First-principles data

- TaReS2Se2 (#156): GGA-PBEsol N(E) within ~0.2 eV of E_F 0.754 states/eV per atom
- ZrSnSe4 (#74), +2% biaxial strain in the (100) plane, other dimensions held: GGA-PBEsol N(E) within ~0.4 eV of E_F 0.321 states/eV per atom